{"formula": "cubic MgSn3Te4", "sg": "Pm-3m, #221", "xc": "r2SCAN+rVV10", "shear modulus μ [GPa]": 31, "elastic modulus (E) [GPa]": 77}
{"formula": "monoclinic AuIrO4", "sg": "P2_1/c, #14", "xc": "DFT (r2SCAN)", "formation energy ΔEcp relative to the most competing phases [meV atom⁻¹]": 56, "total density of states (TDOS) at EF [per eV per atom]": 0.31}
{"formula": "cubic Pd4H3", "sg": "Pm-3m, #221", "xc": "the RPA on the volume (on r2SCAN's orbitals)", "volume in the random-phase approximation [Å^3/atom]": 9.52}
{"formula": "tetragonal Fe2Au5As3", "sg": "I4/mmm, #139", "xc": "r2SCAN+rVV10", "formation enthalpy [eV per atom]": 0.2}
{"formula": "tetragonal Fe2Ni2PdAs4", "sg": "P4/mmm, #123", "xc": "r2SCAN+rVV10", "calculated bandgap energy [eV]": 0.0}
{"formula": "YCoTiI7", "sg": "C2/m", "xc": "r2SCAN+U+rVV10", "calculated bandgap energy [eV]": 0.7}
{"formula": "hexagonal TiTa2W2B4C3", "sg": "P-6m2, #187", "xc": "DFT (PBEsol)", "bulk modulus B0 [GPa]": 335}
{"formula": "trigonal Nb2VN3", "sg": "P-3m1, #164", "xc": "DFT (r2SCAN)", "D_calc [g/cm3]": 7.56, "cohesive energy [eV per atom]": 6.62, "total density of states (TDOS) at EF [per eV per atom]": 0.289}
{"formula": "TaNb2O5", "sg": "P21/m", "xc": "DFT (r2SCAN)", "D_calc [g/cm3]": 8.30, "formation energy ΔEcp relative to the most competing phases [meV atom⁻¹]": 70, "cohesive energy [eV per atom]": 7.04, "total density of states (TDOS) at EF [per eV per atom]": 0.17}
{"formula": "rhombohedral manganese dibromide", "sg": "R3m, #160", "expt.": "MnBr2 (trigonal, P-3m1): ordered moment = 5 μB (for Mn, 1.35 K)", "xc": "r2SCAN+U+rVV10", "largest site-resolved magnetic moment [Bohr magnetons]": 4.53, "μ_0M_s [T]": 0.00, "min(E_non-FM) − EFM [meV per magnetic atom]": -10.2}
{"formula": "monoclinic NiTiMoO6", "sg": "P2_1/c, #14", "xc": "r2SCAN+U", "remark": "the magnetic order is undecided", "net magnetic moment μ [μB per atom]": 0.2}
{"formula": "triclinic Co2Al2Si3", "sg": "P-1, #2", "xc": "DFT (r2SCAN)", "atomic volume [Å^3/atom]": 14}